Calculated properties

[r²SCAN ΔSCF on r²SCAN+rVV10 geometries] uncovered (110) face of tungsten, surface W atom (bonded to 10 W, and to Cl and Al of the adsorbate; 0.1 Å above the adsorbate-free surface's top heavy atom) beside the adsorbed product of the step AlCl3 → AlCl2* + Cl*, coverage 0.88 per nm² (remark: its lab check passed, but had no case like this; the product may have lower forms): W 4f7/2 core-level binding energy (CLBE, Fermi-level reference, aligned to one measured peak) = 31.35 eV, W 4f7/2 BE shift from the substrate signal = -0.04 eV, initial-state part of BE(W 4f7/2) − BE(substrate W 4f7/2) = 0.12 eV, W 4f7/2 final-state shift vs. the substrate line = -0.16 eV
[LAK ΔSCF on r²SCAN geometries] W(001)/orthorhombic Hf0.5Zr0.5O2/W(001) stack with 6.0 extra O atoms per nm², W atom (bonded to 12 W at 2.61 to 3.30 Å; 3.4 Å from the defect's centre; 1.5 Å into the electrode from the electrode's outer plane that the polarization points towards) at Al on W's site (0.6 Å outside the electrode's outer plane that the polarization points towards) in a stack (remark: atoms' shifts narrowly missed their lab check; one small model of the interface; the stack has a lower, rebuilt form): W 4f7/2 XPS peak position in binding energy (EF = 0, calibrated to one measured peak) = 31.00 eV, W 4f core-level shift relative to the mean binding energy inside the defect-free electrode = -0.03 eV